Calculated properties

- TiZrPb₂O₆ in I4mm: DFT (PBEsol) harmonic mean of the directional hole effective masses 0.500 m₀
- Ge₂Sc₂STe₄ in Cm: DFT (PBE) (remark: doubtful) harmonic mean of the directional hole effective masses 0.444 m₀
- Sn3SiO8 in C2/m: DFT (PBEsol) harmonic mean of the directional hole effective masses 1.481 m₀
- Ba2AlTaO6 in P4/mmm, +1.8% shear strain between [100] and [001]: DFT (PBEsol) (remark: doubtful) harmonic mean of the directional hole effective masses 1.332 m₀
- InGaY₂N₄ in I4̄m2: DFT-LDA harmonic mean of the directional hole effective masses 0.871 m₀
- BiTiBaNaO₆ in F4̄3m: AM05 (remark: doubtful) harmonic mean of the directional hole effective masses 1.313 m₀
- SnGeC₂ in Cm, (001) biaxial strain, ε∥ = +1%, ε⊥ = 0: TASK harmonic mean of the directional hole effective masses 0.335 m₀
- Hf₂PbBaO₆ in P4/mmm, (001) biaxial strain, ε∥ = -3%, ε⊥ = 0: DFT-LDA (remark: doubtful) harmonic mean of the directional hole effective masses 1.432 m₀
- HfSSe, sheet: DFT (PBEsol) harmonic mean of the directional hole effective masses 0.192 m₀
- AgBiI4 in Imma: DFT (PBE) (remark: doubtful) harmonic mean of the directional hole effective masses 1.285 m₀
- SnZn₂O₄ in Pbam, +0.5% (001) biaxial strain: LAK (remark: doubtful) harmonic mean of the directional hole effective masses 2.328 m₀
- AlGaIn₂O₆ in P6̄m2: mBJ (remark: doubtful) harmonic mean of the directional hole effective masses 2.586 m₀